Simulation summary

single Ru atom on freestanding 1H-phase TaS2 monolayer with two S vacancies on opposite faces at nearest sites, at the highest point of the minimum-energy path through the sheet
functional: rev-vdW-DF2
distance from the sheet's mid-plane: 0.00 Å
Bader charge of Ru: -0.74 e
Hirshfeld moment of Ru: 0.31 μB
net spin moment: 0.31 μB
shortest Ru-Ta distance: 2.35 Å
deformation energy of the sheet: 0.90 eV

single W atom on freestanding 1H-phase NbS2 monolayer with two S vacancies on opposite faces at nearest sites, at the highest point of the minimum-energy path through the sheet
functional: rev-vdW-DF2
distance from the sheet's mid-plane: 0.05 Å
Bader charge of W: 0.32 e
Hirshfeld moment of W: 0.00 μB
net spin moment: 0 μB
shortest W-S distance: 2.41 Å
shortest W-Nb distance: 2.49 Å

lone Fe atom on a free-standing 1H-MoS2 sheet, one layer thick, with Re substituting for one Mo, where the adatom comes to rest
functional: r²SCAN+rVV10
remark: this method missed its lab check
distance from the sheet's mid-plane: 2.47 Å

single Ir atom on freestanding pristine monolayer 1H-TaS2, where the adatom comes to rest
functional: rev-vdW-DF2
remark: the same calculation in r2SCAN+rVV10 missed its lab check
distance from the sheet's mid-plane: 1.67 Å

one Ta atom on free-standing pristine monolayer 1H-MoSe2, where it lands
functional: r²SCAN+rVV10
remark: this method missed its lab check
distance from the sheet's mid-plane: 3.15 Å

single Co adatom on a free-standing pristine GaSe monolayer, at the highest point of the minimum-energy path through the sheet
functional: r²SCAN+rVV10
distance from the sheet's mid-plane: 3.01 Å
Bader charge of Co: 0.31 e
Hirshfeld moment of Co: 1.26 μB
net spin moment: 1 μB
shortest Co-Ga distance: 2.12 Å
shortest Co-Se distance: 2.30 Å

one Pb atom on free-standing monolayer 1H-MoS2 with two S vacancies, one in each face and as close as they can be, where it lands
functional: r²SCAN+rVV10
remark: this method missed its lab check
distance from the sheet's mid-plane: 2.53 Å

one Ir atom on defect-free freestanding single-layer 1T-TiS2, where the adatom comes to rest
functional: r²SCAN+rVV10
remark: this method missed its lab check
distance from the sheet's mid-plane: 1.89 Å